Calculated properties

formula, system, method, remark, "reaction energy for chemisorption from the gas, with reaction at the surface (negative = exothermic) [eV]"
Si2H6 adsorbed on bare monoclinic HfO2(-111), "coverage 0.76 per nm², reacted: split into SiH3 (on O) and SiH3 (on Hf), 1 Si-Si bond opened", r²SCAN+rVV10, not checked against measurements; other products may be lower, -1.45
CF3COOH adsorbed on α-cristobalite SiO2(101) with 2.4 OSiMe3 and 2.4 OH per nm², "coverage 0.61 per nm², reacted: C3H4O2F3 (with CH3 from the surface, on Si)", RPBE-D3//r²SCAN+rVV10, not checked against measurements; one of several forms of this termination; other products may be lower, -1.21
"atomic H adsorbed on Si(111), with one H on each top Si atom", "coverage 0.87 per nm², reacted: H2 (with H from the surface, unbound)", RPBE-D3//r²SCAN+rVV10, not checked against measurements; other products may be lower, -1.27